Simulation summary

r²SCAN run on O substituting for N at the Σ5 (210)[001] symmetric tilt grain boundary in rock-salt TiN, substituting for N 1.0 Å from the boundary plane, one solute atom per 0.80 nm² (remark: not checked against measurements) finished: segregation energy from substitutional solution in the TiN bulk (negative when the solute is bound) = -0.30 eV